Task: estimate the GFN1-xTB (tight binding) result for ordered Sn0.25Si0.75 in #59 (-1.5% isotropic strain within the (010) plane).
Answer: volume 24 Å³ per atom

Q: What does vdW-DF3-opt2 give for ordered In0.25Ga0.5Al0.25P in #25?
A: The volume is 22 Å³ per atom.

Task: estimate the EAM (force field) result for CuAgAu in #107.
Answer: lowest optical phonon at the zone centre (negative if imaginary) 89.44 cm⁻¹

Task: estimate the DFT-PBEsol result for PdP2 in C2/c (remark: without LO-TO splitting).
Answer: highest zone-center phonon frequency 458 cm⁻¹

Task: estimate the PET-OMat-S (machine-learned potential) result for Al3ZnBa in #107.
Answer: bulk modulus 47 GPa

Task: estimate the PET-MAD-S 1.6 (machine-learned potential) result for RbKBi2F8 in C2/m.
Answer: lowest optical phonon at the zone centre (negative if imaginary) 41.06 cm⁻¹

Task: estimate the RPA@r2SCAN result for AlAuScLi in #216.
Answer: formation energy -0.6 eV per atom

Q: What does WC give for MoZrC in #157?
A: The density of states within about 0.2 eV of the Fermi level is 0.646 states/eV per atom.